Computed values

r2SCAN meta-GGA run on TaWO5 (C2/c) finished: ΔH_f = -2.56 eV per atom
vdW-DF3-opt1 run on Cu2BiSbS2F4 (Amm2) (remark: doubtful: it includes the strain energy of another functional's geometry) finished: ΔH_f = -1.37 eV per atom
DFT (PBEsol) run on Pb7S5Se2 (C2/m) finished: ΔH_f = -0.55 eV per atom
HSE06 hybrid DFT run on Sc5Ag4Zn (P4/mmm) finished: ΔH_f = -0.31 eV per atom
r2SCAN meta-GGA run on BaCu2O3 (Cmmm) (remark: doubtful: it includes the strain energy of another functional's geometry) finished: ΔH_f = -1.41 eV per atom
MACE-MPA-0 (machine-learned potential) run on Ta2SnO6 (C2/m) finished: ΔH_f = -2.65 eV per atom
PET-OMAD-S (machine-learned potential) run on HfTiSnS6 (P3m1) (remark: doubtful: it includes the strain energy of another functional's geometry) finished: ΔH_f = -1.11 eV per atom
r2SCAN+rVV10 run on Sr2Os4GeP3 (Amm2) (remark: doubtful: it includes the strain energy of another functional's geometry) finished: ΔH_f = -0.64 eV per atom
DFT-LDA run on MoIr2Co (Amm2) (remark: doubtful: it includes the strain energy of another functional's geometry) finished: ΔH_f = -0.26 eV per atom
r2SCAN+rVV10 run on ScGe2BiTe5 (R3m) finished: ΔH_f = -0.46 eV per atom
N12 run on AuFeClBr3 (P1) (remark: doubtful: it includes the strain energy of another functional's geometry) finished: ΔH_f = -0.29 eV per atom
r2SCAN meta-GGA run on MgHgZnTe3 (Imm2) finished: ΔH_f = -0.59 eV per atom
SevenNet-0 (machine-learned potential) run on TiMoNi4Ag2 (P-4m2) finished: ΔH_f = 0.02 eV per atom
PET-MAD-S 1.6 (machine-learned potential) run on Sc3TiPd4 (I4/mmm) finished: ΔH_f = -0.81 eV per atom
DFT (PBEsol) run on Ag2MgI4 (Cmmm) finished: ΔH_f = -0.73 eV per atom
DFT (PBEsol) run on Os4Pd5 (I4/mmm) finished: ΔH_f = 0.19 eV per atom